Computed values

crystal	space group	system	experimental value	method	remark	result
IrO₂ (iridium dioxide)	P4₂/mnm, no. 136	-2% uniaxial strain along [001]	-	DFT (r2SCAN)	-	near-Fermi-level density of states (DOS, window half-width ≈ 0.2 eV) 0.475 states/eV per atom; strain-induced change in total energy 6.817 meV atom⁻¹; uniaxial tensile stress (negative in compression) -10.12 GPa
YAlO3	Imma	-	YAlO3 (perovskite, Pnma): formation enthalpy -3.7589 eV/atom (298 K)	DFT (PBEsol)	-	formation energy from the elements -3.45 eV per atom
NiCo₃Si₄	R3, no. 146	on the lattice of Co3PdSi4	-	r2SCAN+rVV10	-	near-Fermi-level density of states (DOS, window half-width ≈ 0.2 eV) 0.403 states/eV per atom
Al₂PtTi	Fm-3m, no. 225	at 4.5 GPa	-	DFT (PBEsol)	-	near-Fermi-level density of states (DOS, window half-width ≈ 0.2 eV) 0.683 states/eV per atom; mean magnitude of the group velocity on the Fermi surface 2.805 10⁵ m/s; electron spin polarization in an energy window around E_F 62.54 %
Zn₄BeTe₅	I-4m2, no. 119	-	-	vdW-DF-cx	doubtful: it includes the strain energy of another functional's geometry	formation energy from the elements -0.36 eV per atom
WNbS2Se2	P3m1	-	-	PET-OMat-S (machine-learned potential)	doubtful: it includes the strain energy of another functional's geometry	formation energy from the elements -0.78 eV per atom
GeBiSbS₄	I-4m2, no. 119	-	-	DFT (PBEsol)	-	formation energy from the elements -0.23 eV per atom
Ta2TiC3	C2/m	-4.5% uniaxial strain along [100]	-	SCAN	-	near-Fermi-level density of states (DOS, window half-width ≈ 0.4 eV) 0.276 states/eV per atom